Mg4Au3In (space group R-3m), (10-10) facet, 6.8 Å film by HISS → calculated band gap 0.00 eV
WPtNi (space group I4mm), (110) facet, 3.8 Å film by PET-OMat-S (machine-learned potential) → surface energy 2.39 J/m²